First-principles data

Within HSE06 ΔSCF on r2SCAN+rVV10 geometries, a surface Si atom (bonded to 3 Si, and to O of the adsorbate; 0.5 Å below the adsorbate-free surface's top heavy atom) beside intact adsorbed iPrOH on bare Si(100), with buckled dimers (p(2×2)) (coverage 0.85 per nm²) is found to have a core-level Si 2p3/2 binding energy (from the vacuum level of the adsorbate-free surface, calibrated to one measured line) of 105.32 eV and a core-level Si 2p3/2 binding-energy shift (relative to the substrate's own line) of 1.02 eV.
A surface Si atom (bonded to 3 Co, and to N of the adsorbate; 0.1 Å above the adsorbate-free surface's top heavy atom) beside intact adsorbed SiH3(NEt2) on adsorbate-free (111) surface of CoSi2 with Si/Co/Si as its top three atomic layers (coverage = 0.91/nm2) was studied in PBEsol ΔSCF on r2SCAN+rVV10 geometries (remark: its lab check passed, but had no case like this; at best metastable, as a reacted form is lower), where its core-level Si 2p3/2 binding energy (from the Fermi level, calibrated to one measured line) equals 99.54 eV and its core-level Si 2p3/2 binding-energy shift (relative to the substrate's own line) equals -0.04 eV.
Within r2SCAN ΔSCF on r2SCAN+rVV10 geometries, a Si atom (in C4H13N2Si; bonded to H and 2 N, and to O of the surface) of reacted SiH(NMe2)3 (split into C4H13N2Si (on O) and C2H6N (on Si)) on dried amorphous SiO2 surface with strained, exposed Si and a free OH density of 1.4 nm⁻² (coverage = 0.69/nm2) (remark: its lab check passed, but had no case like this; one small patch, and a learned potential made the glass; the surface is metastable, as it has a lower form; other products may be lower) is found to have a core-level Si 2p3/2 binding energy (from the vacuum level of the adsorbate-free surface, calibrated to one measured line) of 107.13 eV, a core-level Si 2p3/2 binding-energy shift (relative to the substrate's own line) of -1.68 eV, an initial-state part of the Si 2p3/2 shift (relative to the substrate's own line) of -1.44 eV and a final-state (screening) part of the Si 2p3/2 shift (relative to the substrate's own line) of -0.24 eV.
Within r2SCAN ΔSCF on r2SCAN+rVV10 geometries, a surface Si atom (bonded to 4 Ni and Si, and to O of the adsorbate; 0.1 Å above the adsorbate-free surface's top heavy atom) beside intact adsorbed COS on pristine (010) facet of Pnma NiSi (smallest lattice constant b) (coverage = 0.89/nm2) (remark: its lab check passed, but had no case like this; the thin slab distorts; the surface is metastable, as it has a lower form) is found to have a core-level Si 2p3/2 binding energy (from the Fermi level, calibrated to one measured line) of 99.95 eV, a core-level Si 2p3/2 binding-energy shift (relative to the substrate's own line) of 0.38 eV, an initial-state part of the Si 2p3/2 shift (relative to the substrate's own line) of 0.30 eV and a final-state (screening) part of the Si 2p3/2 shift (relative to the substrate's own line) of 0.08 eV.